[LDA] Al3Ti4 (P6/mmm): density of states within about 0.2 eV of the Fermi level = 0.604 states/eV per atom
[PET-OMat-S (machine-learned potential)] B6As3PSb2 (P1): bulk modulus = 117 GPa
[BLYP] La6As2Se3S (C2), on the lattice of La6P2Se3S: density of states within about 0.4 eV of the Fermi level = 0.509 states/eV per atom
[r2SCAN] Zn3CaS2Se2 (R3m): theoretical smallest direct gap = 1.722 eV
[PBEsol] ZnCoMn2 (P4mm), at a pressure of 5 GPa (remark: doubtful): volume = 11 Å³ per atom
[HSE06] Sc6As2PS3 (C2/m): density of states within about 0.4 eV of the Fermi level = 0.323 states/eV per atom, highest zone-centre vibration of the computed cell = 346.1 cm⁻¹, energy of mixing from Sc2AsS and Sc2PS in the R-3m structure = 1.395 meV/atom
[TPSS] LiRh2Zr (P4/mmm), shear strain of +2.4% between the [110] and [001] directions: theoretical band gap = 0.0 eV
[r2SCAN] Ga2Ni2RuCuV2 (C222): density of states within about 0.2 eV of the Fermi level = 0.760 states/eV per atom
[BEEF-vdW] AuPt5 (P4/mmm), -1.2% biaxial strain parallel to (001): lowest optical phonon at the zone centre (negative if imaginary) = 38.70 cm⁻¹
[LDA] 1T-TiS2 (remark: without LO-TO splitting): highest zone-center phonon = 391 cm⁻¹
[GFN1-xTB (tight binding)] C3Ge2Si (Imm2): shear modulus (Hill average) = 98.12 GPa, Young's modulus (Hill average) = 246.6 GPa, Poisson's ratio (Hill average) = 0.257, longitudinal speed of sound in a polycrystal = 8.006 km/s, transverse speed of sound in a polycrystal = 4.581 km/s, elastic Debye temperature = 654.8 K
[r2SCAN] CaAgMgSi2 (I-4m2): lattice constant a = 4.234 Å, lattice constant c = 11.06 Å, density = 3.827 g/cm³, mean distance to the nearest neighbour = 2.630 Å